{"compound": "amorphous InGaZnO₄ quenched at 270 K/ps", "system": "O atom (bonded to 1 In and 2 Ga at 1.83 to 2.38 Å), pristine, quenched model 6", "method": "LAK on r2SCAN geometries", "remark": "such values missed their lab check; a learned potential made the glass", "¹⁷O C_Q [MHz]": 5.41}